Simulation summary

r2SCAN+rVV10 predicts that a slab model of the orthorhombic Pca21 HfO2 (010) surface (free-standing, 6 cation layers) (peroxide-type oxygen adsorption on both sides, 2 O per side per 26 Å² cell, polar c-axis) (remark: not checked against measurements; the bare film is only metastable) has a chemisorption energy per O from O2 as a peroxo species on the bare film (negative when favoured) of 0.027 eV and an ionization potential change ΔI compared with the bare slab (bulk valence band top to vacuum level, both faces averaged) of 1.05 eV.
RPBE gives P at a substitutional site paired with Si at a substitutional site in diamond-cubic Ge (at the measured lattice, charge +1, C3v symmetry, local vibrational mode: the highest of 3, shared by the defect's Si and P) a harmonic vibrational frequency (64-site supercell, single k-point) of 395 cm^-1.
r²SCAN gives a Ga atom (bonded to 4 O; 2.86 Å from the defect) at interstitial H (charge -1; as a hydroxyl; nearest metals Zn at 2.4 Å, In at 2.6 Å, In at 2.7 Å, Ga at 2.9 Å and Zn at 2.9 Å) in In-Ga-Zn oxide (amorphous, 1:1:2 metal atomic ratio) (remark: such values missed their lab check; a learned potential made the glass; it may ionize in a larger cell; metals trap two of the electrons, and in HSE06 such forms are almost never as stable as charge +1; includes a lasting rearrangement of the glass) a gallium-71 quadrupolar coupling C_Q of -10.5 MHz and an asymmetry parameter of the nuclear quadrupole interaction of 0.82.
LAK on r2SCAN geometries predicts that an O atom (bonded to 3 In; 2.58 Å from the defect) at interstitial H (charge -1; as H on metal; nearest metals Zn at 1.6 Å, Zn at 1.8 Å, Zn at 2.9 Å, In at 2.9 Å and In at 3.1 Å) in a-InZnO (In:Zn = 2:1) (remark: such values missed their lab check; a learned potential made the glass; usually not the lowest form at this charge) has a ¹⁷O quadrupolar coupling constant C_Q of 5.88 MHz.
DD-RSH-CAM predicts that interstitial C in luzonite Ga3AlAs4 (P-43m) (an ordered alloy) has a d_NN(C–As) at q = +1 of 1.79 Å, a d_NN(C–As) at q = 0 of 1.84 Å, a d_NN(C–As) at q = -1 of 1.90 Å and a d_NN(C–Ga) at q = -2 of 1.96 Å.
RPBE on r2SCAN geometries predicts that a Cd-for-Al substitution in CuAl2 (I4/mcm, no. 140) (remark: not checked against measurements) has a Cd impurity formation energy, referenced to bulk Cd and bulk Al of 0.74 eV.
r2SCAN+rVV10//rev-vdW-DF2 gives the surface reaction Ni(cyclo[CCHCHCHCH])(ads) → Ni(ads) + cyclo[CCHCHCHCH](ads) on NiAl(100) (Al termination) (remark: the same calculation in rev-vdW-DF2 missed its lab check; the saddle has no imaginary mode on a rigid slab) an E_a from the adsorbed reactant of 0.61 eV.
r²SCAN gives a Ga atom (bonded to 4 O; 3.70 Å from the defect) at an O vacancy (charge +2; the missing O was bonded to 1 Ga and 3 Zn; nearest metals Ga at 2.2 Å, Zn at 2.7 Å, Zn at 2.8 Å, Zn at 2.8 Å and Zn at 3.1 Å) in a-GaZnO (Ga:Zn = 1:1) (remark: such values missed their lab check; a learned potential made the glass; includes a lasting rearrangement of the glass) a gallium-71 quadrupolar coupling C_Q of -14.6 MHz and an asymmetry parameter of the nuclear quadrupole interaction of 0.31.
HSE06 gives a Mn-for-Al substitution in corundum (Al2O3) (charge +1, spin 3/2, about C3 symmetry, nucleus: Al with 6 O at 1.84 to 1.99 Å, 2.82 Å from the atom with the most spin, mean of 3 alike) (remark: the isotropic part lacks core polarization) an aluminum-27 A-tensor principal value closest to zero of 3.27 MHz, an intermediate-magnitude principal value of the ²⁷Al hyperfine tensor of 3.29 MHz and a largest-magnitude principal component of A(²⁷Al) of 6.42 MHz.
ωB97M-V/C-PCM//B3LYP-D4 predicts that the aqueous cleavage of the Ti-O bond of Ti(OH)2F-OTi(OH)3 (a cluster model of TiO2) by H2O2 (keeping its O-O bond) (3 further explicit waters, etchant at 1 mol/L, a path on which the metal first binds the new group) (remark: this method missed its lab check; the metal has fewer neighbors than in many solids, so may react far more easily than its film; the metal may hold too few waters; ωB97M-V's barriers on metals are below measured ones; forms with a further bridge, which can be much lower, were left out) has a maximum Gibbs energy rise from the reactants or any minimum to a later transition state at 25 °C of 61.3 kJ mol⁻¹ and a log10 of the Eyring rate constant per bond (s⁻¹) at 25 °C and 1 M etchant of 2.1.
LC-ωPBE-D3(BJ)/SMD//B3LYP-D4 predicts that H3PO4-mediated Si–O bond hydrolysis in SiF3–OSi(OSiH3)3 (SiO2 cluster model) in water (plus 3 explicit H2O, etchant conc. 1 M, proceeding associatively) (remark: this method missed its lab check) has a Gibbs free energy of the reactant complex relative to the separated reactants at 25 °C of 18.7 kJ mol⁻¹, a free-energy difference at 25 °C (first intermediate, an adduct, minus separated reactants) of 1.6 kJ mol⁻¹, a G(TS2) − G(separated reactants) for H transfer at 25 °C of 9.8 kJ mol⁻¹, a ΔG(IM2) relative to isolated reactants (adduct, T = 25 °C) of -3.8 kJ mol⁻¹, a Gibbs free energy of the fourth transition state (Si-O bond cleavage) relative to the separated reactants at 25 °C of 30.0 kJ mol⁻¹ and a free energy of the product complex with respect to the isolated reactants at 25 °C of 30.2 kJ mol⁻¹.
r2SCAN+rVV10 predicts that antipolar orthorhombic (Pbca) HfO2 with Gd on 6.25% of the cation sites and F on 3.12% of the anion sites (stress-free, one quasi-random Hf30Gd2O62F2 cell) (remark: not checked against measurements) has a pseudocubic short-axis length of 5.016 Å, a pseudocubic lattice parameter b_pc, with a_pc ≤ b_pc ≤ c_pc of 5.079 Å and a longest pseudocubic lattice constant of 5.242 Å.
HSE06 predicts that interstitial B near the interface of HfO2/SiO2 on Si(001) (model 2) (0.0 Å into the amorphous SiO2 from interface 3, the second interface of SiO2 with HfO2, bonded to 2 O at charge +3, bonded to 2 Hf + 1 O at charge -1) (remark: one site in one model; a metastable level; includes a wider rearrangement of the stack; not converged with the cell's size; its depth differs with its charge; this method missed its lab check; includes rebonding) has a 1D configuration coordinate offset ΔQ, charge states +3/+2 of 16.2 amu^½ Å.
HSE06 on r2SCAN geometries gives a Ga atom (bonded to 4 O; 3.94 Å from the defect) at an O vacancy (charge +2; the missing O was bonded to 3 Ga; nearest metals Ga at 1.6 Å, Ga at 2.0 Å, Ga at 2.1 Å, Ga at 3.6 Å and Ga at 3.6 Å) in amorphous Ga2O3 (remark: such values missed their lab check; a learned potential made the glass; includes a lasting rearrangement of the glass; the sign means little, as η is near 1) a gallium-71 quadrupolar coupling C_Q of 15.0 MHz.
PBEsol ΔSCF on r2SCAN geometries gives a Hf-for-Zr substitution paired with a Si-for-Zr substitution in baddeleyite (ZrO2) (charge 0, atom: Si with 4 O at 1.64 to 1.71 Å, part of the defect) (remark: such values missed their lab check; the frozen core may make Si's shifts 10 to 20% too large) a Si 2p core-level shift with respect to Si_Zr in the 0 charge state of 0.03 eV.
r2SCAN+rVV10 predicts that the reaction AlMe3 → AlMe2* + Me* (dissociative adsorption) on bare anatase TiO2(101) (1.16 nm² cell) has a surface-normal dipole change per cell (outward positive), from the surface before the step to the adsorbed products of 0.03 e Å.
B2GP-PLYP-D3(BJ)//ωB97X-D3(BJ) predicts that gaseous CoH(CO)2 (name: dicarbonylhydridocobalt) (remark: not checked against measurements; the double hybrid and the other functionals disagree; spin-contaminated; this method's vertical and adiabatic electronic energies are in an impossible order, so at least one is poor) has an AEA of 0.46 eV.
HSE06 gives an Os-for-In substitution in zinc-blende InP (F-43m, no. 216) (M_tot = 0 μ_B at q = +1, M_tot = 1 μ_B at q = 0) (remark: such values missed their lab check) a spectral width of the emission at T = 0 K (e⁻ capture, initial q = +1) of 0.13 eV and an emission bandwidth at 0 K for hole capture by a center of charge 0 of 0.14 eV.
r²SCAN predicts that a Ga atom (bonded to 5 O; to 4 O without the defect; 3.12 Å from the defect) at an O vacancy holding one H (charge +1; as H on metal; the missing O was bonded to 2 Ga and 1 Zn; nearest metals Zn at 1.6 Å, Ga at 1.7 Å, Ga at 3.1 Å, Ga at 3.1 Å and Ga at 3.3 Å) in In-Ga-Zn oxide (amorphous, 1:4:1 metal atomic ratio) (remark: not checked against measurements; a learned potential made the glass; without the cell's charged background, about 0.2 eV higher per unit of positive charge; with the core hole its sign may differ) has a Ga 1s binding energy shift in the initial-state approximation, relative to the Ga mean in the pristine film of 0.04 eV and an initial-state Ga 1s core-level binding energy shift relative to the same atom in the defect-free structure of 0.04 eV.
PBEsol on r2SCAN geometries predicts that a Be-for-Ta substitution in TaN (P-6m2, no. 187) (Δμ_i ≤ 0 and vacancy E_f ≥ 0 as the only bounds on the rich limits, no limits from other compounds) (remark: not checked against measurements) has a dissolution energy of Be from bulk Be (Ta-rich) of 3.47 eV and a dissolution energy of Be from bulk Be (N-rich) of 0.80 eV.
rev-vdW-DF2 predicts that CH3 adsorbed on Al-terminated γ-TiAl(110) precovered with 19.0 Ti per nm² (1.37 nm² cell) (remark: the surface itself rearranges; the layer rearranges into a lower form than its reference) has a minimum bond length from adsorbed-species carbon to surface titanium of 2.32 Å and a longest intra-adsorbate C-H bond length of 1.12 Å.
r2SCAN molecular dynamics predicts that one impact of a neutral 25 eV Ar atom on Si(100)-(2×1) dimer rows capped with one H per dimer atom, 3.4 H per nm² swapped for F (θ_i = 0°, b = 1.44 Å from F at +1.5 Å and 1.75 Å from Si at 0 Å relative to the top, T_slab = 0 K, depth positive below the host's top atom and negative above) (remark: one trajectory, not a mean) has a slab kinetic energy at 39 fs of 4.19 eV, a slab kinetic energy at 46.4 fs of 4.50 eV, a slab kinetic energy at 79.4 fs of 6.50 eV, a slab kinetic energy at 143.9 fs of 6.10 eV, a slab kinetic energy at 190.4 fs of 7.68 eV and a slab kinetic energy at 244.4 fs of 6.88 eV.
r2SCAN ΔSCF on HSE06 geometries gives a Hf atom (bonded to 7 O at 2.04 to 2.29 Å; bonded to the added O; 3.1 Å into the amorphous HfO2 from the interface) at interstitial O (charge -2; 1.1 Å into the amorphous HfO2 from the interface) in a stack of bilayer of a-HfO2 on top of a-SiO2 (remark: atoms' shifts narrowly missed their lab check; one small model of the interface; the frozen core made Hf's shifts 21% too large in test molecules) a ΔBE (Hf 4f, same atom, with defect minus without) of -0.89 eV.
r2SCAN+rVV10 gives a free-standing (001) film of 6 cation layers cut from polar orthorhombic (Pca21) Hf0.5Zr0.5O2 (polar axis c, Hf and Zr in alternate planes, 1×2 cell, with 2 × (OH⁻ added on the positive face and H⁺ added on the negative face), doped with 1 N for O and 1 F for O per 53 Å² cell, dopants in the outermost cation layer at the polarization's positive face) (remark: not checked against measurements; includes a lasting rearrangement of the host) a smallest F-to-N distance r_min of 3.03 Å and an average change in bond vectors far from the dopants of 0.00 Å.
LAK on r2SCAN geometries gives an O atom (bonded to 3 In and 1 Zn at 2.05 to 2.32 Å) in In-Ga-Zn oxide (amorphous, 4:1:1 metal atomic ratio) (no defects, quench #7) (remark: such values missed their lab check; a learned potential made the glass) a ¹⁷O quadrupolar coupling constant C_Q of -1.41 MHz.
RPBE predicts that the P-for-Ru substitution at the coincidence-type interphase boundary between (110)-oriented RuAl and (0001)-oriented Ti (interfacial solute density of one atom per 1.26 nm², 10:18 surface cells in coincidence at 5.3°, titanium layer strained by -2.2% and -4.2%) (remark: the same calculation in r2SCAN missed its lab check; an idealized interface, with no sites tried inside the Ti; the conductor would break within itself first) has a change in Griffith work of interfacial separation per solute atom (Rice-Wang, negative if embrittling), solute on the RuAl fracture surface of -1.44 eV.
r²SCAN gives an interstitial Nb atom in Pd2Si (P-62m, no. 189) a QTAIM atomic charge q(Nb) of 1.22 e, a magnetic moment on the Nb atom of 0 μB, a defect relaxation volume of 21.0 Å3, a minimum Nb-Pd distance of 2.53 Å and a minimum Nb-Si distance of 2.57 Å.
optB88-vdW on rev-vdW-DF2 geometries gives an ordered monolayer of the thiol C12H26S (R-SH → RS* + ½ H2, R = dodecyl) on unmodified ZrN (100) surface (3.82 molecules/nm², 2 per cell) (remark: this kind of calculation missed its lab check; such changes were mostly too negative; noisy by about 0.05 eV) a WF shift vs. uncoated substrate of 0.99 eV.
r²SCAN predicts that an H atom (of a hydroxyl; nearest O at 0.984 and 1.84 Å; its O has In at 2.22 Å (which has 6 O), In at 2.24 Å (7 O), In at 2.35 Å (6 O)) at interstitial H (charge +1; as a hydroxyl; nearest metals Ga at 2.4 Å, In at 2.6 Å, In at 2.7 Å, In at 2.9 Å and Ga at 3.1 Å) in a-InGaO (In:Ga = 1:2) (remark: such values missed their lab check, which had only other elements; a learned potential made the glass) has a ²H quadrupole coupling C_Q (eQV_zz/h) of 0.233 MHz and an asymmetry parameter of the nuclear quadrupole interaction of 0.05.
PBEsol with a finer k-mesh on r2SCAN+rVV10 geometries predicts that the Ru/o-HfO2/Ru stack in short circuit ((111)-oriented Pca2_1 film, (0001)-oriented metal) (6 cation planes thick, hcp Ru strained to fit the film, abrupt single-domain model, polarization counted from cubic fluorite, with 1/2 O removed and 1/2 F added for each outermost cation at its top interface) (remark: not checked against measurements) has a net energy change on reversing the polarization from down to up of -0.08 J/m2.
LAK on r2SCAN geometries predicts that an O atom (bonded to 3 In and 1 Ga; 2.75 Å from the defect) at an O vacancy (charge 0; the missing O was bonded to 1 In and 2 Ga; nearest metals In at 1.8 Å, Ga at 1.8 Å, Ga at 2.7 Å, Ga at 3.0 Å and In at 3.6 Å) in a-InGaO (In:Ga = 2:1) (remark: such values missed their lab check; a learned potential made the glass; the structure isn't a minimum in HSE06; it may ionize in a larger cell) has a ¹⁷O quadrupolar coupling constant C_Q of -2.41 MHz.
HSE06+D3(BJ)//r2SCAN+rVV10 predicts that Co_4 cluster on the clean α-MoO3(010) surface (most favorable adsorption geometry found, cluster unreacted with the surface) (remark: the same calculation in r2SCAN+rVV10 missed its lab check; may include a change of the surface itself; an atom lies within the surface; the program warned about an electronic state) has a cohesive energy per atom of the adsorbed cluster, including its bonding to the surface, vs. free atoms (positive = bound) of 2.91 eV and a fragmentation energy, N → 2 + 2 atoms, both fragments adsorbed of -0.86 eV.